{"compound": "(010) WGeSi surface", "space_group": "Cmcm, #63", "system": "12.1 Å slab", "method": "DFT-r2SCAN", "electronic density of states near the Fermi level (within about 0.2 eV) [states/eV per atom]": 0.432}
{"compound": "rock-salt TiN", "space_group": "Fm-3m", "system": "(110) surface, 8.9 Å film", "method": "PW91", "electronic density of states near the Fermi level (within about 0.2 eV) [states/eV per atom]": 0.371}